DFT results

formula	symmetry	system	functional	result	experimental value
hexagonal diamond silicon	-	(11-20)-plane biaxial strain: +2%	QSGW	theoretical smallest valence-to-conduction band gap at the same k-point 1.720 eV	unstrained Si (diamond, Fd-3m): smallest direct gap = 3.4 eV (approximate)
Li2HgSe	Fm-3m, No. 225	-	M06-SX	theoretical smallest valence-to-conduction band gap at the same k-point 0.349 eV	-
delafossite YCuO2	R-3m, No. 166	-	DD-RSH-CAM+SOC	theoretical smallest valence-to-conduction band gap at the same k-point 5.077 eV	-
wolframite-type scandium tantalate	P2/c, No. 13	under uniaxial strain of -2% in the [010] direction	HSE06	theoretical smallest valence-to-conduction band gap at the same k-point 5.801 eV; strain energy 2.715 meV atom⁻¹; uniaxial stress (tension positive) -3.741 GPa	-
ordered Cd0.75Zn0.25Se0.75Te0.25	Cm, No. 8	under uniaxial strain of -0.75% in the [100] direction	HSE06	theoretical smallest valence-to-conduction band gap at the same k-point 1.354 eV; strain energy 0.258 meV atom⁻¹; uniaxial stress (tension positive) -0.378 GPa	-
PdMgF6	R-3, No. 148	lattice parameters set to PdZnF6 values	GW (G₀W₀@r²SCAN)	theoretical smallest valence-to-conduction band gap at the same k-point 5.517 eV	-
BiSbS3	Pmn21, No. 31	-	rVV10	theoretical smallest valence-to-conduction band gap at the same k-point 1.175 eV	-
ordered Ta0.5Nb0.5VO5	Amm2, No. 38	-	GW (G₀W₀@r²SCAN)	theoretical smallest valence-to-conduction band gap at the same k-point 3.204 eV	-
BaYS2F	P4/mmm, No. 123	-	PBEsol0	theoretical smallest valence-to-conduction band gap at the same k-point 3.858 eV	-
RbKPdC2	P3m1, No. 156	-	sX-LDA	theoretical smallest valence-to-conduction band gap at the same k-point 2.620 eV	-
MgHgS2	R3m	at 3 GPa	WC	theoretical smallest valence-to-conduction band gap at the same k-point 0.825 eV	-
magnesium selenide	P4/nmm, No. 129	-	rev-vdW-DF2	theoretical smallest valence-to-conduction band gap at the same k-point 2.019 eV	MgSe (zinc blende, F-43m): band gap = 4.05 eV (300 K)
ordered W0.25Mo0.75Se2	P-6m2, No. 187	-	rVV10	theoretical smallest valence-to-conduction band gap at the same k-point 1.198 eV	-
silver metaphosphate	C2/m, No. 12	-	HISS+SOC	theoretical smallest valence-to-conduction band gap at the same k-point 2.669 eV; orientationally averaged effective hole mass (harmonic average) 1.004 mₑ	-
Cs2PtF4Cl2	I4/mmm, No. 139	under uniaxial strain of +1% in the [001] direction	MN12-SX	theoretical smallest valence-to-conduction band gap at the same k-point 3.852 eV	-
KLiS	P4/nmm, No. 129	-	PBE0@PBE	theoretical smallest valence-to-conduction band gap at the same k-point 5.017 eV	-
TiP2O6F2	P-3m1, No. 164	(0001)-plane biaxial strain: -1.5%	HSE06+D3	theoretical smallest valence-to-conduction band gap at the same k-point 4.233 eV; strain energy 5.215 meV atom⁻¹; ⟨σ_∥⟩ (tension positive) -4.030 GPa	-
barium hexafluorozirconate	Cmme, No. 67	-	N12-SX	theoretical smallest valence-to-conduction band gap at the same k-point 9.086 eV	-
HgCd2S2Se	Imm2	-	HSE06	theoretical smallest valence-to-conduction band gap at the same k-point 1.177 eV	-
ordered Mg0.5Zn0.25Cd0.25Se	Cm, No. 8	+3% equibiaxial strain in (010), other strain components zero	HSE06	theoretical smallest valence-to-conduction band gap at the same k-point 2.280 eV	-
ScCuOS	P4/nmm, No. 129	-	HSE06	theoretical smallest valence-to-conduction band gap at the same k-point 2.675 eV	-
Cd3ZnTe4	R3m	-	LDA	theoretical smallest valence-to-conduction band gap at the same k-point 0.446 eV	-
YGaO3	R-3c	-	HSE06	theoretical smallest valence-to-conduction band gap at the same k-point 5.936 eV; orientationally averaged effective hole mass (harmonic average) 1.311 mₑ	-
Ga2B4As3Sb3	P3m1, No. 156	(0001)-plane biaxial strain: +1%	HSE06	theoretical smallest valence-to-conduction band gap at the same k-point 0.803 eV; strain energy 2.664 meV atom⁻¹; ⟨σ_∥⟩ (tension positive) 2.232 GPa	-